First-principles data

TiHfSrBaO<sub>6</sub> (space group Pmm2, No. 25) by LDA (remark: doubtful: it includes the strain energy of another functional's geometry) -> ΔH<sub>mix</sub> relative to BaSrTi<sub>2</sub>O<sub>6</sub> (P4mm) and BaSrHf<sub>2</sub>O<sub>6</sub> (P4mm) 6.865 meV/atom